Calculated properties

Within PBE+D3, InGa3Al2N6 (P-4m2) is found to have a calculated electronic band gap of 1.49 eV.